First-principles data

With HSE, we obtain for Y on Hf's site in monoclinic HfO2 [P21/c] (charge 0, spin 1/2, about C1 symmetry, nucleus: Y with 7 O at 2.16 to 2.37 Å, part of the defect, 2.37 Å from the atom with the most spin) (remark: a lower, rearranged state exists; the isotropic part lacks core polarization) an isotropic ⁸⁹Y hyperfine coupling a of 2.83 MHz and an axial ⁸⁹Y hyperfine coupling b (A∥ = a + 2b) of -0.14 MHz.

Calculations on an oxygen divacancy (V_O–V_O) in cubic Y2O3 [Ia-3] (charge -1, spin 1/2, about C2 symmetry, nucleus: Y with 4 O at 2.31 to 2.34 Å, with the most spin) with PBEsol on HSE06 geometries (remark: hardly checked against measurements for such a metal; the orbital term is left out, and may be large; the isotropic part lacks core polarization) yield an isotropic ⁸⁹Y hyperfine coupling a of -13.1 MHz and an axial ⁸⁹Y hyperfine coupling b (A∥ = a + 2b) of -4.27 MHz.

Calculations on Y on Si's site in diamond cubic Si [Fd-3m] (charge 0, spin 1/2, about C1 symmetry, nucleus: Y with 6 Si at 2.70 to 3.31 Å, part of the defect, 2.8 Å from the atom with the most spin) with HSE (remark: sensitive to the k-mesh; the isotropic part lacks core polarization) yield an isotropic ⁸⁹Y hyperfine coupling a of -0.53 MHz and an axial ⁸⁹Y hyperfine coupling b (A∥ = a + 2b) of -6.40 MHz.

With HSE, we obtain for Y incorporated on the Si sublattice (Y_Si) in 4H-SiC (4H polytype, charge 0, spin 1/2, on the quasi-cubic site of Si, about Cs symmetry, nucleus: Y with 5 C at 2.20 to 2.91 Å, part of the defect, 2.23 Å from the atom with the most spin) (remark: the isotropic part lacks core polarization) an isotropic ⁸⁹Y hyperfine coupling a of -7.46 MHz and an axial ⁸⁹Y hyperfine coupling b (A∥ = a + 2b) of -13.4 MHz.